DFT results

Within r2SCAN+D3(BJ), the neutral point defect Cuᵢ in ZnAg₂CaF₈ (space group C2/m, No. 12) (24-atom supercell, elemental reference states) (remark: doubtful: it includes the strain energy of another functional's geometry) is found to have an E_f of -2.34 eV. A (101̄0) slab of Pb₂GaLiO₆ (space group P3̄1m, No. 162) (film thickness 9.3 Å) was studied in r²SCAN, where its surface energy equals 1.18 J/m^2. half-Heusler IrTiAs was studied in vdW-DF3-opt1 (remark: doubtful: it includes the strain energy of another functional's geometry), where its formation energy equals -0.81 eV per atom. A (010) slab of Ga₂HgSe₂ (space group C2/m, No. 12) (film thickness 5.6 Å) was studied in LDA, where its ionization potential (IP) equals 5.26 eV.